Compound  System  Functional  Remark  ¹⁷O quadrupolar coupling constant C_Q [MHz]  EFG asymmetry parameter η
amorphous InGaZnO4 of low density (5.24 g/cm³)  O atom (bonded to 2 In, 1 Ga and 1 Zn at 1.87 to 2.39 Å), defect-free, quenched sample 6  r2SCAN  such values missed their lab check; a learned potential made the glass  -3.69  0.53